Calculated properties

compound & symmetry & system & theory & remark & result \\
\hline
Ga5Al3TeSe7 & P3m1 & - & rev-vdW-DF2 & - & effective mass of electrons 0.13 m_0 \\
CoPd4Ni2Cu & P4mm & (001) biaxial strain, ε∥ = +2%, ε⊥ = 0 & DFT-PBEsol & - & average nearest-neighbor distance ⟨dNN⟩ 2.615 Å; minimum distance from Pd to its nearest neighbors 2.607 Å; maximum first-shell bond length around palladium 2.725 Å \\
BaLaTi2C5 & P4/mmm & - & SevenNet-l3i5 (machine-learned potential) & - & C44 39.48 GPa; isotropic Poisson ratio (VRH) 0.369; vL (polycrystal) 6.417 km/s; transverse wave speed cT in a polycrystalline solid 2.928 km/s; ΘD (elastic) 389.9 K \\
Mg2Hg2S3Se & Cmm2 & - & MACE-MPA-0 (machine-learned potential) & - & average volume per atom 26.1 Å3/atom \\
HfTi3Co2Au2 & Cm & - & MS2 & - & density of states within about 0.4 eV of the Fermi energy 0.787 states/eV per atom \\
NiAl2 & C2/m & (100)-plane biaxial strain: +1.5% & DFT (LDA) & - & average volume per atom 13.3 Å3/atom \\
Lu4SnSiS2 & I-4m2 & - & DFT-PBEsol & - & D_calc 8.636 g/cm^3; average nearest-neighbor distance ⟨dNN⟩ 2.736 Å; unit-cell edge length a 5.610 Å; length of lattice vector c 11.13 Å; ⟨d⟩ from the Lu site to its 6 NNs 2.798 Å \\
Cu10AlCo & P-62m & - & DFT-PBEsol & - & E_f 0.00 eV/atom \\
Nb4Se3S5 & Cm & Cm-ordered, unlike-pair fraction 50% & r2SCAN+D3(BJ) & - & average volume per atom 20.4 Å3/atom \\
Ba5Bi2OSe & P4/mmm & - & DFT-PBEsol & - & K0 36 GPa \\
Ce2N2Cl5 & Cmmm & under 2 GPa pressure & DFT-r2SCAN & doubtful & density of states within about 0.2 eV of the Fermi energy 1.010 states/eV per atom \\
LaHfP2 & R-3m & - & PET-MAD-S 1.6 (machine-learned potential) & - & K0 98 GPa \\
Nb3MoRu2 & P4/mmm & -1.5% uniaxial strain parallel to [001] & MS0 & - & average volume per atom 15.9 Å3/atom \\
Sc2FeRu3C2P2 & Cm & +1.6% biaxial strain in the (100) plane & DFT-r2SCAN & - & maximum first-shell bond length around scandium 2.586 Å; εzz (z normal to the (100) plane) -1.540 % \\
Co5Pd2 & C2/m & - & DFT-PBEsol & - & ⟨d⟩ from the Pd site to its 12 NNs 2.559 Å \\
GeSbS & C2/m & - & r2SCAN+rVV10 & - & unit-cell edge length a 14.65 Å; cell length b 3.292 Å; length of lattice vector c 7.082 Å; D_calc 4.830 g/cm^3; average nearest-neighbor distance ⟨dNN⟩ 2.382 Å; β (conventional cell) 114.3 deg \\